DFT results

Within r2SCAN+rVV10, Ge_i^{0} in Sr3GeO [No. 74] (30-atom cell, from the pure elements) is found to have a defect formation energy of 1.38 eV. Within DFT-PBEsol, V_Rh^{0} in MnRhNiGa [No. 216] (32-atom cell, from the pure elements) is found to have a defect formation energy of 1.01 eV. V_Sb^{0} (5-fold site) in Ti2ZnSb3 [No. 115] (24-atom cell, from the pure elements) was studied in DFT (LDA) (remark: doubtful: it includes the strain energy of another functional's geometry), where its defect formation energy equals 2.87 eV. Within DFT-r2SCAN, Nb_Si^{0} in Nb5Fe4Si4 [No. 87] (26-atom cell, from the pure elements) is found to have a defect formation energy of 4.43 eV. Within DFT-PBEsol, Cu_i^{0} in chalcocyanite (copper(II) sulfate) (48-atom cell, from the pure elements) (remark: not the ground state) is found to have a defect formation energy of 0.27 eV. Within DFT-PBEsol, a neutral vanadium-on-Al antisite defect (next to 6 Al, 3 V and 3 W) in V3WAl2C2 [No. 156] (32-atom cell, from the pure elements) is found to have a defect formation energy of 0.85 eV. V_Sb^{0} in Sc6Sb2P [No. 189] (27-atom cell, from the pure elements) was studied in DFT-PBEsol, where its defect formation energy equals 3.82 eV. V_Bi^{0} in Sr2ZnAsBi [No. 36] (30-atom cell, from the pure elements) was studied in DFT-r2SCAN (remark: doubtful), where its defect formation energy equals 2.94 eV. A neutral In-on-Zr antisite in ZrInSb2 [Amm2] (24-atom cell, from the pure elements) was studied in r2SCAN+D3(BJ)-ATM+SOC (remark: doubtful: it includes the strain energy of another functional's geometry), where its defect formation energy equals 2.54 eV. Within DFT-r2SCAN, H_i^{0} in Ti3IrO [No. 140] (30-atom cell, from the pure elements) is found to have a defect formation energy of 0.04 eV. Within PET-OMAD-S (machine-learned potential), V_C^{0} in Si5CGe4 [No. 82] (40-atom cell, from the pure elements) is found to have a defect formation energy of 1.55 eV. A neutral Ge interstitial in Sn3Ge7Si6 [R3m] (48-atom cell, from the pure elements) was studied in DFT (LDA) (remark: doubtful: it includes the strain energy of another functional's geometry), where its defect formation energy equals 2.55 eV.